Calculated properties

Formula & System & Theory & Remark & Result \\
\hline
adsorbate-free Ru(0001) & surface Ru atom (bonded to H and 9 Ru; level with the adsorbate-free surface's top heavy atom; one of 4 alike) beside the adsorbed product of the step Ru(dmbd)(CO)3 → C9H9O3Ru* + H* (Ru(dmbd)(CO)3 dissociates at a C-H bond of one of the diene's methyls; dmbd = 2,3-dimethylbutadiene), θ = 0.99 nm⁻² & r²SCAN ΔSCF on r²SCAN+rVV10 geometries & its lab check passed, but had no case like this; the product may have lower forms & Ru 3d5/2 XPS peak position on a Fermi-referenced binding-energy scale calibrated with one measured line 279.64 eV; XPS chemical shift of Ru 3d5/2 from the substrate component -0.36 eV; initial-state contribution to the Ru 3d5/2 core-level shift relative to the substrate peak -0.29 eV; final-state (screening) contribution to the Ru 3d5/2 binding energy shift from the substrate line -0.07 eV \\
pristine RuAl (110) facet & surface Ru atom (bonded to 6 Al and 4 Ru, and to 2 Br of the adsorbate; 0.3 Å above the adsorbate-free surface's top heavy atom) beside reacted SiBr4 (split into BrSi (on Ru), 2 × Br (on Al and Ru) and Br (on Ru)), θ = 1.00 nm⁻² & PBEsol ΔSCF on r²SCAN+rVV10 geometries & its lab check passed, but had no case like this; its calibration, in a metal, may not carry over; other products may be lower & Ru 3d5/2 XPS peak position on a Fermi-referenced binding-energy scale calibrated with one measured line 278.94 eV \\